Computed values

Q: What does r²SCAN give for CuVO3 (space group Cmcm)?
A: The E_f is -1.82 eV/atom.

Q: What does r²SCAN give for Li3Hg (space group P6/mmm)?
A: The computed band gap is 0.00 eV.

Task: estimate the r²SCAN result for Cs2BiCuI6 (space group R3m).
Answer: magnetization M 0.00 μB per atom

Task: estimate the r²SCAN result for ThPtGe (space group P6_3/mmc).
Answer: calculated density 12.66 g/cm^3, E_coh per atom 6.36 eV/atom and total density of states (TDOS) at E_F 0.402 per eV per atom

Q: What does GGA-PBE give for thortveitite-type zinc pyrovanadate?
A: The magnetization M is 0.00 μB per atom.

Task: estimate the r²SCAN+rVV10 result for K2LiScBr6 (space group Fm-3m).
Answer: E_f -1.92 eV/atom

Task: estimate the r²SCAN+U result for Rb2MnPdF6 (space group Fm-3m).
Answer: magnetization M 0.30 μB per atom

Q: What does GGA-PBE give for YPtSi (space group Pnma)?
A: The V/N is 18.8 Å³/atom.

Q: What does r²SCAN+rVV10 give for TaTcTe4 (space group Pmma)?
A: The V/N is 26.2 Å³/atom.

Q: What does HSE give for Mg3CdS4 (space group Pmmm)?
A: The computed E_g (direct) is 2.72 eV.

Q: What does r²SCAN+rVV10 give for KVTe2 (space group P-3m1) (remark: the magnetic order is undecided)?
A: The magnetization M is 0.51 μB per atom.

Q: What does HSE give for PN2H (space group P1)?
A: The computed E_g (direct) is 5.64 eV.